Relaxed structures from a DFT study of Be on Zn's site in MgZn7Se8 (F-43m)

They can include metastable forms and reference structures, such as a clean host or a free molecule. Learned potentials proposed many of the starting structures, and made any amorphous part.

A periodic cell (BeMg4Se32Zn27), relaxed in r2SCAN:
64
Lattice="0 11.4043 0 -11.4043 0 0 0 0 11.4043" pbc="T T T"
Zn -2.855 2.849 0.001
Zn -8.553 8.549 0
Se -4.285 1.441 1.438
Se -7.155 4.248 1.449
Se -1.442 4.284 1.437
Se -9.961 7.12 1.438
Se -7.119 9.962 1.437
Se -9.944 1.459 1.456
Se -4.246 7.16 1.457
Se -1.456 9.948 1.452
Zn -0.004 2.85 2.851
Zn -5.709 2.884 2.881
Zn -8.522 5.693 2.88
Zn -2.889 5.699 2.882
Zn -5.707 8.515 2.884
Zn -0.001 8.549 2.851
Zn -8.554 11.4 2.85
Zn -2.854 11.403 2.851
Se -7.16 1.459 4.241
Se -9.945 4.243 4.243
Se -1.464 7.157 4.241
Se -4.247 9.94 4.241
Se -1.442 1.443 4.28
Se -9.962 9.962 4.279
Se -4.371 4.366 4.366
Se -7.039 7.032 4.366
Mg -5.698 0.002 5.695
Zn -8.517 2.884 5.699
Zn -2.886 2.882 5.704
Mg -11.402 5.706 5.694
Be -5.695 5.709 5.691
Zn -8.522 8.519 5.702
Zn -2.889 8.515 5.701
Zn -0.002 11.402 5.7
Se -7.026 4.377 7.021
Se -4.371 7.033 7.033
Se -9.959 1.444 7.114
Se -1.455 4.248 7.15
Se -7.156 9.948 7.149
Se -1.443 9.961 7.115
Se -4.246 1.459 7.157
Se -9.945 7.159 7.155
Zn -8.552 0 8.549
Zn -11.403 2.851 8.549
Zn -5.702 2.887 8.513
Zn -8.519 5.7 8.511
Zn -2.886 5.693 8.515
Zn -5.712 8.517 8.515
Zn -0.005 8.549 8.55
Zn -2.855 11.398 8.55
Se -1.461 1.459 9.94
Se -4.246 4.243 9.941
Se -7.162 7.156 9.939
Se -9.944 9.943 9.94
Se -7.117 1.445 9.954
Se -9.959 4.287 9.954
Se -1.444 7.119 9.956
Se -4.285 9.959 9.955
Mg -11.402 0.002 11.397
Zn -8.552 2.85 11.397
Mg -5.699 5.706 11.397
Zn -0.002 5.701 11.401
Zn -2.854 8.55 11.4
Zn -5.703 11.402 11.401

A periodic cell (BeMg4Se32Zn27, charge +2), relaxed in r2SCAN:
64
Lattice="0 11.4043 0 -11.4043 0 0 0 0 11.4043" pbc="T T T"
Zn -0.039 5.699 0.002
Zn -8.584 8.542 0.018
Zn -2.856 8.527 0.031
Zn -5.73 11.397 0
Se -4.263 1.416 1.413
Se -7.167 4.283 1.432
Se -9.972 7.105 1.406
Se -7.142 9.964 1.438
Se -1.466 9.963 1.441
Se -9.942 1.466 1.466
Se -1.482 4.286 1.456
Se -4.255 7.17 1.496
Zn -6.06 2.513 2.521
Zn -0.035 2.828 2.839
Zn -11.308 8.64 2.762
Zn -8.595 5.684 2.87
Zn -2.741 5.865 2.855
Zn -5.749 8.521 2.881
Zn -8.584 11.384 2.859
Zn -2.857 11.374 2.876
Se -9.964 4.211 4.212
Se -1.27 7.222 4.181
Se -4.255 9.908 4.233
Se -7.179 1.434 4.286
Se -1.486 1.457 4.289
Se -7.153 7.065 4.337
Se -9.972 9.996 4.296
Se -4.11 4.843 4.839
Zn -2.741 8.549 5.539
Mg -5.639 0.003 5.697
Zn -8.592 2.877 5.696
Mg -11.332 5.708 5.695
Be -6.07 5.707 5.696
Zn -8.595 8.531 5.717
Zn -0.039 11.401 5.701
Zn -2.74 2.855 5.872
Se -4.109 6.565 6.561
Se -9.969 1.407 7.104
Se -7.136 4.342 7.061
Se -1.481 9.948 7.116
Se -7.166 9.969 7.116
Se -4.256 1.496 7.167
Se -1.265 4.191 7.213
Se -9.964 7.191 7.192
Zn -8.583 0.009 8.541
Zn -2.858 0.028 8.528
Zn -5.745 2.874 8.529
Zn -2.74 5.533 8.549
Zn -8.593 5.707 8.526
Zn -11.304 2.765 8.636
Zn -0.035 8.565 8.575
Zn -6.058 8.877 8.884
Se -4.256 4.236 9.907
Se -1.484 7.115 9.947
Se -9.942 9.937 9.937
Se -7.143 1.437 9.963
Se -1.469 1.449 9.955
Se -9.969 4.297 9.995
Se -7.179 7.115 9.969
Se -4.261 9.986 9.982
Mg -11.389 0.004 11.399
Zn -8.583 2.857 11.391
Zn -2.859 2.876 11.376
Mg -5.639 5.706 11.401

A periodic cell (BeMg4Se32Zn27), relaxed in r2SCAN:
64
Lattice="0 11.4043 0 -11.4043 0 0 0 0 11.4043" pbc="T T T"
Mg -11.395 0.03 0.021
Zn -5.708 0.002 0
Zn -8.594 2.848 0.04
Zn -2.817 2.847 0.032
Mg -5.696 5.702 0
Zn -0.005 5.667 0.036
Zn -2.852 8.548 0.004
Zn -8.557 8.555 0.001
Se -4.273 1.43 1.426
Se -9.979 7.127 1.427
Se -7.146 9.996 1.433
Se -1.451 9.952 1.449
Se -7.163 4.245 1.457
Se -1.334 4.181 1.52
Se -4.227 7.144 1.47
Se -10.051 1.548 1.553
Zn -2.81 0.035 2.846
Be -11.384 2.859 2.845
Zn -0.005 8.553 2.849
Zn -8.593 0.035 2.851
Zn -5.705 2.852 2.85
Zn -8.595 5.661 2.856
Zn -2.816 5.669 2.855
Zn -5.701 8.554 2.852
Se -7.165 1.462 4.239
Se -1.322 1.533 4.169
Se -10.052 4.15 4.156
Se -1.456 7.161 4.244
Se -4.224 9.968 4.227
Se -4.272 4.276 4.272
Se -7.147 7.114 4.263
Se -9.981 9.982 4.272
Mg -5.693 0.007 5.694
Zn -0.004 0.038 5.664
Zn -8.593 2.849 5.666
Zn -2.809 2.856 5.667
Mg -11.395 5.681 5.673
Zn -5.708 5.701 5.701
Zn -8.555 8.552 5.702
Zn -2.853 8.56 5.697
Se -9.981 1.43 7.125
Se -4.224 1.475 7.138
Se -7.146 4.268 7.109
Se -4.275 7.131 7.124
Se -9.952 7.153 7.15
Se -1.417 9.998 7.107
Se -1.45 4.252 7.155
Se -7.156 9.953 7.152
Zn -2.853 0.004 8.545
Zn -8.555 -0.001 8.555
Zn -5.701 2.851 8.553
Zn -0.005 2.852 8.553
Zn -8.556 5.701 8.551
Zn -2.853 5.697 8.557
Zn -5.706 8.554 8.553
Zn -0.005 8.553 8.553
Se -1.457 1.458 9.944
Se -7.162 7.159 9.947
Se -7.147 1.439 9.992
Se -4.227 4.233 9.962
Se -9.98 4.276 9.978
Se -1.419 7.114 9.991
Se -9.953 9.957 9.953
Se -4.273 9.982 9.976

A periodic cell (BeMg4Se32Zn27, charge +2), relaxed in r2SCAN:
64
Lattice="0 11.4043 0 -11.4043 0 0 0 0 11.4043" pbc="T T T"
Mg -11.349 0.028 0.02
Zn -8.516 2.864 0.017
Zn -8.523 8.564 0.002
Zn -2.848 8.586 0.028
Se -4.457 1.379 1.382
Se -7.142 4.274 1.428
Se -7.138 9.961 1.448
Se -1.435 9.978 1.45
Se -9.928 1.524 1.514
Se -4.183 7.137 1.477
Se -9.967 7.152 1.461
Se -1.598 3.718 1.983
Zn -2.959 11.403 2.678
Be -11.021 2.856 2.846
Zn -8.516 5.684 2.838
Zn -8.523 0.018 2.863
Zn -5.794 2.847 2.853
Zn -0.069 8.545 2.858
Zn -5.665 8.558 2.855
Zn -2.964 5.703 3.025
Se -1.573 2.006 3.696
Se -9.928 4.186 4.178
Se -9.972 9.959 4.245
Se -4.18 9.978 4.228
Se -7.154 1.431 4.271
Se -4.457 4.318 4.322
Se -1.449 7.13 4.257
Se -7.136 7.15 4.255
Zn -8.524 2.838 5.685
Zn -2.959 3.023 5.704
Mg -11.349 5.681 5.674
Zn -8.523 8.54 5.707
Zn -2.858 8.52 5.687
Mg -5.665 11.395 5.71
Zn -5.804 5.765 5.767
Zn -11.064 11.056 6.049
Se -9.972 1.455 7.147
Se -4.181 1.472 7.128
Se -7.137 4.253 7.144
Se -1.435 4.252 7.128
Se -4.283 7.132 7.137
Se -9.928 7.156 7.157
Se -7.154 9.953 7.152
Se -1.452 9.952 7.154
Zn -5.665 2.845 8.548
Zn -8.523 5.698 8.539
Zn -2.849 5.674 8.52
Zn -2.859 0.014 8.587
Zn -0.067 2.842 8.56
Zn -11.386 8.536 8.57
Zn -5.726 8.548 8.557
Zn -8.523 11.398 8.566
Se -9.928 9.948 9.95
Se -7.137 1.446 9.956
Se -1.45 1.445 9.975
Se -9.967 4.241 9.953
Se -4.184 4.224 9.969
Se -1.447 7.126 9.98
Se -7.161 7.152 9.953
Se -4.284 9.967 9.974
Zn -11.056 6.017 11.088
Zn -5.804 11.338 11.341
Zn -2.964 2.677 11.403
Mg -5.659 5.718 11.389

A periodic cell (BeMg8Se64Zn55), relaxed in r2SCAN:
128
Lattice="-11.4043 0 11.4043 0 11.4043 11.4043 -11.4043 11.4043 0" pbc="T T T"
Mg -5.698 5.698 0.002
Zn -8.554 8.552 0.001
Zn -2.815 0.03 2.843
Zn -5.703 2.852 2.85
Zn -8.552 5.701 2.851
Zn -2.816 5.674 2.856
Zn -8.588 11.437 2.85
Be -11.392 14.241 2.857
Se -12.743 12.918 4.191
Se -4.277 4.276 4.275
Se -7.129 7.125 4.276
Se -9.978 9.974 4.274
Mg -5.697 0.001 5.699
Zn -8.553 2.852 5.701
Zn -2.817 2.862 5.675
Zn -5.702 5.703 5.705
Zn -14.253 8.555 5.698
Zn -8.552 8.554 5.704
Zn -2.852 8.554 5.704
Zn -11.402 11.435 5.672
Mg -5.703 11.401 5.703
Zn -8.59 14.258 5.668
Se -7.129 4.273 7.128
Se -4.276 7.127 7.13
Se -12.829 9.994 7.112
Se -9.978 12.831 7.131
Se -15.629 12.868 7.143
Se -9.946 7.16 7.16
Se -7.162 9.943 7.164
Se -12.859 15.652 7.168
Zn -8.552 0.001 8.55
Zn -14.252 5.7 8.554
Zn -8.553 5.703 8.555
Zn -2.852 5.705 8.555
Zn -17.104 8.555 8.552
Zn -11.41 8.555 8.552
Zn -5.703 8.554 8.553
Zn -14.253 11.409 8.552
Zn -8.552 11.403 8.553
Zn -2.852 11.403 8.553
Zn -17.104 14.251 8.553
Zn -11.404 14.258 8.556
Zn -8.554 17.106 8.556
Se -7.159 7.161 9.946
Se -9.945 9.944 9.945
Se -12.86 12.866 9.948
Se -15.644 15.646 9.945
Se -9.981 4.273 9.976
Se -12.828 7.113 9.993
Se -15.68 9.977 9.978
Se -4.276 9.976 9.978
Se -18.546 12.828 9.992
Se -7.129 12.83 9.98
Se -9.978 15.678 9.982
Se -12.827 18.53 9.98
Zn -14.218 2.849 11.436
Zn -8.584 2.852 11.433
Zn -11.405 5.672 11.435
Zn -14.252 8.554 11.408
Zn -8.553 8.552 11.405
Zn -2.852 8.553 11.403
Mg -22.799 11.428 11.429
Zn -17.106 11.407 11.407
Mg -11.403 11.404 11.406
Zn -5.702 11.402 11.404
Zn -14.254 14.257 11.405
Zn -8.553 14.256 11.407
Mg -17.108 17.103 11.405
Zn -11.404 17.106 11.406
Se -9.981 7.128 12.833
Se -18.549 9.993 12.831
Se -7.129 9.977 12.833
Se -15.677 12.831 12.833
Se -4.276 12.831 12.829
Se -12.828 15.679 12.831
Se -9.978 18.528 12.831
Se -12.726 4.181 12.93
Se -15.629 7.145 12.866
Se -12.863 9.947 12.867
Se -9.944 12.865 12.863
Se -18.568 15.643 12.869
Se -7.163 15.645 12.866
Se -15.646 18.564 12.863
Se -12.859 21.343 12.859
Se -21.444 12.96 12.95
Zn -8.586 5.672 14.256
Zn -17.107 8.553 14.251
Zn -11.405 8.558 14.257
Zn -14.253 11.406 14.256
Zn -8.554 11.407 14.256
Zn -17.104 14.255 14.256
Zn -11.403 14.256 14.256
Zn -14.254 17.106 14.255
Zn -17.104 19.959 14.261
Zn -11.404 19.955 14.253
Se -21.451 15.555 15.544
Se -15.644 9.945 15.644
Se -18.566 12.865 15.647
Se -7.16 12.865 15.646
Se -9.942 15.645 15.644
Se -12.86 18.562 15.645
Se -15.626 21.367 15.641
Se -12.857 7.165 15.652
Se -9.978 9.98 15.68
Se -12.828 12.829 15.68
Se -15.677 15.677 15.679
Se -18.547 18.517 15.681
Zn -8.552 8.557 17.107
Zn -11.404 11.405 17.106
Zn -14.253 14.255 17.106
Mg -22.799 17.079 17.081
Zn -17.106 17.104 17.104
Mg -11.402 17.102 17.105
Se -12.827 9.977 18.532
Se -9.978 12.83 18.53
Se -18.549 15.678 18.517
Se -15.68 18.532 18.532
Se -15.645 12.865 18.563
Se -12.863 15.644 18.564
Se -21.347 18.557 18.554
Se -18.561 21.349 18.567
Zn -17.106 14.26 19.958
Zn -11.406 14.255 19.954
Zn -22.804 19.958 19.959
Se -12.858 12.859 21.347
Se -18.56 18.567 21.348
Se -15.627 15.641 21.364
Se -21.345 21.36 21.357

A periodic cell (BeMg4Se32Zn27), relaxed in HSE06:
64
Lattice="0 11.4043 0 -11.4043 0 0 0 0 11.4043" pbc="T T T"
Mg -11.395 0.035 0.026
Zn -5.709 0.001 0.002
Zn -8.593 2.848 0.038
Zn -2.812 2.848 0.037
Mg -5.697 5.702 0
Zn -0.006 5.666 0.036
Zn -2.852 8.549 0.003
Zn -8.557 8.553 0.004
Se -4.274 1.429 1.425
Se -9.982 7.126 1.427
Se -7.148 9.998 1.434
Se -1.45 9.953 1.448
Se -7.161 4.246 1.456
Se -1.321 4.175 1.527
Se -4.227 7.14 1.467
Se -10.058 1.56 1.557
Zn -2.808 0.04 2.846
Be -11.389 2.855 2.847
Zn -5.703 2.852 2.85
Zn -0.003 8.554 2.849
Zn -8.596 0.037 2.85
Zn -8.593 5.664 2.854
Zn -2.813 5.664 2.854
Zn -5.704 8.553 2.851
Se -10.057 4.144 4.142
Se -7.162 1.461 4.241
Se -1.316 1.535 4.167
Se -1.453 7.16 4.246
Se -4.225 9.971 4.228
Se -4.275 4.277 4.273
Se -7.147 7.113 4.265
Se -9.981 9.981 4.272
Mg -5.693 0.008 5.694
Zn -0.004 0.038 5.663
Zn -8.596 2.851 5.665
Zn -2.808 2.855 5.662
Mg -11.394 5.676 5.667
Zn -5.709 5.7 5.701
Zn -8.554 8.553 5.701
Zn -2.854 8.56 5.7
Se -9.982 1.429 7.125
Se -4.225 1.473 7.135
Se -7.147 4.268 7.108
Se -9.955 7.148 7.144
Se -4.276 7.129 7.124
Se -1.417 9.999 7.107
Se -1.45 4.254 7.153
Se -7.154 9.956 7.151
Zn -2.854 0.002 8.546
Zn -8.555 0.001 8.554
Zn -5.704 2.851 8.553
Zn -0.003 2.853 8.552
Zn -8.557 5.698 8.553
Zn -2.852 5.699 8.558
Zn -5.704 8.555 8.551
Zn -0.006 8.553 8.553
Se -1.453 1.456 9.945
Se -7.158 7.159 9.947
Se -7.146 1.436 9.994
Se -4.228 4.235 9.966
Se -9.981 4.275 9.981
Se -1.419 7.113 9.994
Se -9.955 9.962 9.959
Se -4.277 9.982 9.977

A periodic cell (BeMg4Se32Zn27, charge +2), relaxed in HSE06:
64
Lattice="0 11.4043 0 -11.4043 0 0 0 0 11.4043" pbc="T T T"
Mg -11.348 0.031 0.023
Zn -8.517 2.86 0.016
Zn -8.532 8.56 0.004
Zn -2.849 8.58 0.023
Se -4.443 1.38 1.388
Se -7.138 4.276 1.425
Se -7.137 9.958 1.446
Se -1.434 9.981 1.44
Se -9.941 1.529 1.523
Se -9.971 7.15 1.467
Se -4.187 7.13 1.471
Se -1.595 3.705 1.997
Zn -2.95 11.397 2.687
Be -11.026 2.857 2.845
Zn -8.517 5.685 2.842
Zn -8.527 0.014 2.861
Zn -5.783 2.849 2.852
Zn -5.661 8.554 2.853
Zn -0.07 8.55 2.854
Zn -2.96 5.705 3.021
Se -1.566 2.014 3.687
Se -9.941 4.178 4.173
Se -9.975 9.957 4.24
Se -4.184 9.979 4.234
Se -7.15 1.429 4.272
Se -4.443 4.312 4.322
Se -1.445 7.129 4.261
Se -7.135 7.151 4.258
Zn -8.527 2.84 5.688
Zn -2.95 3.014 5.709
Mg -11.348 5.678 5.671
Zn -8.532 8.543 5.705
Zn -2.857 8.521 5.691
Mg -5.667 11.393 5.712
Zn -5.79 5.766 5.769
Zn -11.07 11.064 6.041
Se -9.974 1.461 7.149
Se -4.185 1.467 7.127
Se -7.137 4.255 7.147
Se -1.434 4.261 7.125
Se -4.276 7.133 7.141
Se -9.938 7.152 7.155
Se -7.154 9.954 7.151
Se -1.457 9.953 7.153
Zn -8.532 5.697 8.544
Zn -2.849 5.678 8.525
Zn -2.857 0.01 8.585
Zn -5.661 2.848 8.551
Zn -0.07 2.847 8.555
Zn -11.395 8.541 8.564
Zn -5.716 8.55 8.555
Zn -8.532 11.4 8.563
Se -7.135 1.443 9.955
Se -1.445 1.44 9.976
Se -9.97 4.235 9.955
Se -4.187 4.23 9.976
Se -1.452 7.134 9.972
Se -7.16 7.152 9.953
Se -9.938 9.95 9.953
Se -4.277 9.964 9.972
Zn -11.063 6.022 11.083
Zn -5.79 11.336 11.34
Zn -2.96 2.681 11.4
Mg -5.663 5.719 11.387

A periodic cell (BeMg4Se32Zn27, charge +2), relaxed in DD-RSH-CAM:
64
Lattice="0 11.4043 0 -11.4043 0 0 0 0 11.4043" pbc="T T T"
Mg -11.344 0.034 0.025
Zn -2.952 2.687 0.001
Zn -8.516 2.859 0.018
Zn -8.537 8.557 0.007
Zn -2.849 8.582 0.024
Se -4.443 1.381 1.39
Se -7.131 4.284 1.417
Se -7.139 9.955 1.448
Se -1.425 9.99 1.434
Se -9.952 1.53 1.524
Se -9.976 7.145 1.473
Se -4.189 7.121 1.465
Se -1.573 3.702 1.999
Zn -2.941 -0.001 2.693
Be -11.015 2.857 2.845
Zn -8.516 5.683 2.842
Zn -8.527 0.016 2.86
Zn -5.784 2.85 2.851
Zn -5.656 8.555 2.853
Zn -0.071 8.551 2.854
Zn -2.951 5.7 3.014
Se -1.546 2.017 3.684
Se -9.951 4.177 4.172
Se -9.98 9.961 4.234
Se -4.186 9.988 4.241
Se -7.143 1.421 4.279
Se -4.443 4.311 4.32
Se -1.437 7.12 4.267
Se -7.135 7.152 4.257
Zn -8.527 2.841 5.686
Zn -2.941 3.008 5.703
Mg -11.345 5.676 5.668
Zn -8.536 8.546 5.701
Zn -2.858 8.519 5.689
Mg -5.667 11.393 5.712
Zn -5.791 5.766 5.769
Zn -11.087 11.081 6.024
Se -9.98 1.466 7.144
Se -4.187 1.46 7.118
Se -7.138 4.253 7.15
Se -1.426 4.267 7.116
Se -9.947 7.146 7.149
Se -4.278 7.133 7.141
Se -7.151 9.962 7.143
Se -1.463 9.956 7.15
Zn -8.537 5.694 8.547
Zn -2.849 5.678 8.523
Zn -8.536 0 8.56
Zn -2.858 0.012 8.587
Zn -5.656 2.848 8.551
Zn -0.071 2.847 8.555
Zn -11.402 8.541 8.564
Zn -5.719 8.55 8.555
Se -7.135 1.444 9.953
Se -1.437 1.434 9.985
Se -9.976 4.228 9.96
Se -4.189 4.237 9.984
Se -7.157 7.144 9.961
Se -1.458 7.129 9.977
Se -9.947 9.956 9.96
Se -4.278 9.964 9.973
Zn -11.081 6.002 11.103
Zn -5.792 11.336 11.34
Mg -5.662 5.721 11.385

A periodic cell (BeMg4Se32Zn27), relaxed in DD-RSH-CAM:
64
Lattice="0 11.4043 0 -11.4043 0 0 0 0 11.4043" pbc="T T T"
Mg -11.394 0.041 0.029
Zn -5.71 0.002 0.003
Zn -8.595 2.847 0.042
Zn -2.809 2.85 0.041
Mg -5.696 5.702 0.001
Zn -0.008 5.662 0.04
Zn -2.852 8.549 0.004
Zn -8.557 8.553 0.004
Se -4.274 1.429 1.425
Se -7.154 4.253 1.449
Se -9.982 7.125 1.428
Se -7.15 9.999 1.436
Se -1.443 9.961 1.442
Se -1.313 4.165 1.537
Se -4.232 7.133 1.463
Se -10.07 1.563 1.56
Zn -8.598 0.041 2.849
Zn -2.804 0.043 2.848
Be -11.392 2.855 2.848
Zn -5.703 2.852 2.849
Zn -0.004 8.555 2.849
Zn -8.595 5.66 2.855
Zn -2.809 5.661 2.852
Zn -5.703 8.553 2.851
Se -10.07 4.141 4.139
Se -7.157 1.455 4.247
Se -1.309 1.543 4.159
Se -4.23 9.978 4.233
Se -4.274 4.276 4.273
Se -7.148 7.112 4.263
Se -1.448 7.153 4.251
Se -9.981 9.982 4.272
Mg -5.692 0.01 5.692
Zn -0.006 0.042 5.659
Zn -8.599 2.852 5.661
Zn -2.804 2.853 5.659
Mg -11.393 5.673 5.662
Zn -5.71 5.699 5.7
Zn -8.554 8.553 5.701
Zn -2.853 8.56 5.698
Se -9.982 1.429 7.124
Se -4.23 1.469 7.128
Se -7.15 4.265 7.107
Se -1.444 4.26 7.145
Se -9.963 7.139 7.136
Se -4.276 7.128 7.124
Se -7.147 9.963 7.144
Se -1.416 10 7.106
Zn -2.853 0.003 8.546
Zn -8.554 0.001 8.554
Zn -5.703 2.851 8.553
Zn -0.004 2.854 8.551
Zn -8.557 5.698 8.552
Zn -2.851 5.698 8.558
Zn -5.704 8.555 8.551
Zn -0.006 8.553 8.553
Se -7.148 1.438 9.995
Se -1.448 1.451 9.953
Se -4.233 4.239 9.974
Se -9.981 4.274 9.982
Se -1.417 7.112 9.995
Se -7.152 7.152 9.954
Se -9.963 9.97 9.968
Se -4.276 9.982 9.977
